Simulation summary

With collision-limit rate theory on ωB97M-V//ωB97X-D3(BJ), we obtain for the gas-phase ligand-exchange reaction TaF5 + AlI3 → TaF4I + AlFI2 (remark: not checked against measurements; no saddle was found, and the real rate may be far lower) a log₁₀ of an upper limit to the reaction efficiency per collision at 100 °C in the high-pressure limit of -1.3, a log₁₀ of an upper limit to the reaction efficiency per collision at 200 °C in the high-pressure limit of -0.9, a log₁₀ of an upper limit to the reaction efficiency per collision at 300 °C in the high-pressure limit of -0.6 and a log₁₀ of an upper limit to the reaction efficiency per collision at 400 °C in the high-pressure limit of -0.4. Calculations on Ir_Zr in monoclinic ZrO2 (charge-state-specific ground-state geometry) with r2SCAN meta-GGA (remark: the spin is unsure; not checked against measurements) yield a transition level ε(+1/0) measured from the VBM of 1.23 eV, a dε(+1/0)/dP, referenced to the VBM of 0 meV/GPa and a d(EC − ET)/dp, +1/0 level of 1 meV/GPa.